Calculated properties

We ran DFT-r2SCAN on the recoil ejection of SiHCl2 from the surface of H-terminated Si(110) (one H per surface Si) after addition of 2.4 HCl per nm² (entire SiHCl2 fragment knocked perpendicularly away from the surface, initially held by 1 Si–Si bond with its Si atom 1.19 Å lower than the highest atom, lateral cell area 1.25 nm², 0 K) (remark: Bader's method divides the host's own bonds unreliably) and found that its atoms-in-molecules (AIM) charge on the kicked Si before the impulse is 1.80 e and its pre-recoil average Bader net charge of the silicon atoms bonded to it is 1.52 e.